4H-silicon carbide (space group #186), gold on the silicon site (Au_Si), 4H structure, hexagonal Si lattice site, charge-neutral, spin moment 3 μ_B, orientation-averaged by HSE06 (partly with r2SCAN force constants) + T-matrix and Boltzmann transport (remark: the same calculation in r2SCAN missed its lab check; leaves out scattering by the defect's spin or reorientation; from a small supercell, whose images affect the defect strongly) → lattice thermal conductivity κ_L (300 K, 1e17 defects/cm³) 467 W/m-K, κ_ph (T = 300 K, n_def = 1 × 10¹⁸ cm⁻³) 440 W/m-K, lattice thermal conductivity at room temperature for a defect concentration of 1 × 10¹⁹ cm⁻³ 331 W/m-K, lattice heat conductivity for 1 × 10²⁰ defects per cubic centimetre at room temperature 142 W/m-K